## Si28B24N54C8H10 model of amorphous SiBCN with 8 at.% hydrogen, reaction B-C + CH3OH → B-OCH3 + H-C of one molecule with one B-C bond, at one 1.53 Å bond picked for a low transition state, with the attacked B bonded to 2 N and 1 C, and the leaving C to 2 B and 2 Si at angles of 86°, 113° and 129° to the bond, with the molecule beside it, before it reacts
r2SCAN+rVV10 results
remark: the glass is a bond-switching model
partial charge of the attacked boron from Bader analysis: 2.15 e
Bader charge on the leaving C atom: -2.65 e
Bader charge on the O atom of the molecule: -1.19 e
atoms-in-molecules (AIM) net charge of the transferred hydrogen: 0.61 e